Al₂HfN₄Zn (I4̄2m) / DFT (PBEsol) (remark: doubtful) / hole mass (harmonic mean over directions): 2.070 m_e
BaCaSn2O6 (R32) / DFT (PBEsol) / hole mass (harmonic mean over directions): 1.829 m_e
C26H26S2 (P-1), at 1 GPa / rVV10 (remark: doubtful: two programs disagree under rVV10) / hole mass (harmonic mean over directions): 1.597 m_e
Cs2HfBr5I (I4mm), -1% biaxial strain in the (110) plane / HLE17 / hole mass (harmonic mean over directions): 1.386 m_e
C₂N₂Se₃ (Pnma) / r2SCAN+D4 / hole mass (harmonic mean over directions): 1.371 m_e
Xe (Im3̄m) / TASK (remark: doubtful) / hole mass (harmonic mean over directions): 2.592 m_e
Na₂Se₂Sr (P3̄m1), biaxial ε_∥ = +2%, (112̄0) plane / GLLB-SC (remark: doubtful) / hole mass (harmonic mean over directions): 0.855 m_e
S₂SeTeZn₄ (Pm), -2.4% biaxial strain parallel to (001), zero out-of-plane strain / DFT (PBEsol) / hole mass (harmonic mean over directions): 0.289 m_e / energy relative to the unstrained cell: 12.94 meV/atom / mean in-plane stress, positive in tension: -4.116 GPa
C₆H₈N₂O₂Se (P2₁/c) / rVV10 (remark: doubtful) / hole mass (harmonic mean over directions): 4.197 m_e
W2MoSe6 (P-6m2), +1.5% biaxial strain in the (0001) plane / rev-vdW-DF2 / hole mass (harmonic mean over directions): 0.904 m_e / energy relative to the unstrained cell: 5.989 meV/atom / mean in-plane stress, positive in tension: 3.038 GPa
CdO₂Sn (Pmm2), at 8 gigapascals / SCAN+rVV10 (remark: doubtful) / hole mass (harmonic mean over directions): 0.380 m_e
AlGa₂O₆Sc (C2/m) / WC / hole mass (harmonic mean over directions): 1.095 m_e
BrOSc (Pmmn) / r2SCAN+D3(BJ) (remark: doubtful) / hole mass (harmonic mean over directions): 1.592 m_e
Cl₂F₁₂KRb (R3̄), biaxial ε_∥ = +1%, (112̄0) plane / DFT (r2SCAN) (remark: doubtful) / hole mass (harmonic mean over directions): 6.049 m_e
Hf₂N₃Na (P3̄m1) / DFT (r2SCAN) (remark: doubtful) / hole mass (harmonic mean over directions): 0.476 m_e
C₁₄H₈S₆ (P2₁/c), at 2 gigapascals / PBEsol+D3(BJ) / hole mass (harmonic mean over directions): 1.937 m_e
BaCoS2O8 (R-3) / DFT (r2SCAN) (remark: doubtful) / hole mass (harmonic mean over directions): 7.358 m_e
Br₃I (P1̄) / vdW-DF-cx / hole mass (harmonic mean over directions): 2.187 m_e
Mg2PbHg2Te5 (R3m) / vdW-DF-C09 / hole mass (harmonic mean over directions): 0.144 m_e
CsKPdSe₂ (Imm2) / DFT (LDA) / hole mass (harmonic mean over directions): 1.049 m_e
Al₂Ga₂InSb₅ (P1) / DFT (PBEsol) / hole mass (harmonic mean over directions): 0.078 m_e / energy relative to the Imm2 order: -0.474 meV/atom
C17H10N5O8Te4 (P-1) / optB86b-vdW (remark: doubtful) / hole mass (harmonic mean over directions): 1.074 m_e
BaCdSr₂Te₄ (P2/m) / DFT (r2SCAN) / hole mass (harmonic mean over directions): 0.356 m_e / shear modulus (Hill average): 11.57 GPa / Young's modulus (Hill average): 31.16 GPa / Poisson's ratio (Hill average): 0.346 / longitudinal speed of sound in a polycrystal: 3.075 km/s
HfPtSe₈Zr₂ (P2/m) / DFT (LDA) (remark: doubtful: the gap is so narrow that the bands may be inverted) / hole mass (harmonic mean over directions): 0.244 m_e